{"compound": "cubic magnesium nickel oxide Mg3NiO4", "space_group": "Pm-3m, no. 221", "system": "(1 0 0) face", "method": "band alignment (HSE06, as a correction to r²SCAN+U)", "remark": "from the mean of two faces 0.4 eV apart", "barrier for electrons from GaAs by HSE06 [eV]": 3.21, "barrier for holes from GaAs by HSE06 [eV]": 0.52, "limiting barrier from GaAs by HSE06 at the most stable face [eV]": 0.52}
{"compound": "TbO(OH)", "space_group": "P21/m", "system": "(001) surface, atoms: as cut, against: GaAs", "method": "band alignment (HSE06, as a correction to r²SCAN+rVV10)", "remark": "4f levels left out", "barrier for electrons from GaAs by HSE06 [eV]": 0.78, "barrier for holes from GaAs by HSE06 [eV]": 3.34, "limiting barrier from GaAs by HSE06 [eV]": 0.78}
{"compound": "stannite Ag2ZnSnS4", "system": "(1 1 0) face, against: GaAs", "method": "band alignment (HSE06, as a correction to r²SCAN+rVV10)", "barrier for electrons from GaAs by HSE06 [eV]": -1.40, "barrier for holes from GaAs by HSE06 [eV]": 1.30, "limiting barrier from GaAs by HSE06 [eV]": -1.40}
{"compound": "trigonal CaNiTeO6", "space_group": "P312, no. 149", "system": "(0001) face, against: GaAs", "method": "band alignment (HSE06, as a correction to r²SCAN+U)", "barrier for electrons from GaAs by HSE06 [eV]": 1.22, "barrier for holes from GaAs by HSE06 [eV]": 0.61, "limiting barrier from GaAs by HSE06 [eV]": 0.61}
{"compound": "HfGeO4", "space_group": "I41/amd", "system": "(100) surface", "method": "band alignment (HSE06, as a correction to r²SCAN)", "barrier for electrons from GaAs by HSE06 [eV]": 1.16, "barrier for holes from GaAs by HSE06 [eV]": 3.78, "limiting barrier from GaAs by HSE06 at the most stable face [eV]": 1.16}
{"compound": "trigonal NiAsO3", "space_group": "P-31m, no. 162", "system": "(0001) face, against: GaAs", "method": "band alignment (HSE06, as a correction to r²SCAN+U)", "barrier for electrons from GaAs by HSE06 [eV]": 0.96, "barrier for holes from GaAs by HSE06 [eV]": 1.05, "limiting barrier from GaAs by HSE06 at the most stable face [eV]": 0.96}
{"compound": "spinel Ni2GeO4", "system": "(1 0 0) face", "method": "band alignment (HSE06, as a correction to r²SCAN+U)", "remark": "about 0.9 eV more on a face of like energy", "barrier for electrons from GaAs by HSE06 [eV]": -0.41, "limiting barrier from GaAs by HSE06 at the most stable face [eV]": -0.41}
{"compound": "orthorhombic PbZrO3", "system": "(0 0 1) face", "method": "band alignment (HSE06, as a correction to r²SCAN)", "remark": "from the mean of two faces 0.5 eV apart", "barrier for electrons from GaAs by HSE06 [eV]": 2.47, "barrier for holes from GaAs by HSE06 [eV]": 0.11, "limiting barrier from GaAs by HSE06 at the most stable face [eV]": 0.11}
{"compound": "ThGeO4", "space_group": "I41/amd", "system": "(100) surface, atoms: as cut, against: GaAs", "method": "band alignment (HSE06, as a correction to r²SCAN)", "barrier for electrons from GaAs by HSE06 [eV]": 1.10, "barrier for holes from GaAs by HSE06 [eV]": 3.39, "limiting barrier from GaAs by HSE06 [eV]": 1.10}